Calculated properties

| crystal | case | functional | remark | initial-state Zn 1s binding-energy shift (relative to its element's mean in the defect-free film) [eV] | initial-state Zn 1s binding-energy shift (relative to the same atom without the defect) [eV] |
|---|---|---|---|---|---|
| amorphous oxide with a metal composition of In:Ga:Zn = 1:3:2 | Zn atom (bonded to 4 O; 2.67 Å from the defect) at an O vacancy holding one H (charge -1; as H on metal; the missing O was bonded to 1 In, 1 Ga and 1 Zn; nearest metals Zn at 1.5 Å, Ga at 1.6 Å, In at 2.4 Å, Ga at 3.1 Å and Zn at 3.3 Å) | DFT-r2SCAN | not checked against measurements; a learned potential made the glass; the structure isn't a minimum in HSE06; metals trap two of the electrons, and in HSE06 such forms are almost never as stable as charge +1; without the cell's charged background, about 0.2 eV higher per unit of positive charge; with the core hole its sign may differ | 0.16 | 0.12 |